Computed values

ZnCdBa₄P₄ in P2₁ by DFT (r2SCAN) → electronic permittivity by r2SCAN 9.11
TlAuI2 in C2/m by hybrid DFT (HSE06) → theoretical band gap 3.54 eV
PaCsF₆ in P3̄1c by hybrid DFT (HSE06) → theoretical band gap 6.81 eV
Ti2N2ICl in P2/c by r2SCAN+rVV10 → density 4.05 g/cm³, energy above competing phases -7 meV/atom, cohesive energy 5.34 eV/atom